Simulation summary

Calculations on the barium magnesium platinum germanide BaMg2PtGe (I4mm) with r2SCAN yield an average Ba Bader charge of 1.24 e, an average Mg Bader charge of 1.49 e, an average Pt Bader charge of -2.28 e and an average Ge Bader charge of -1.94 e.
With r2SCAN+rVV10, we obtain for MgSrSbI (R-3m) an average Sr Bader charge of 1.49 e, an average Mg Bader charge of 1.56 e, an average Sb Bader charge of -2.27 e and an average I Bader charge of -0.78 e.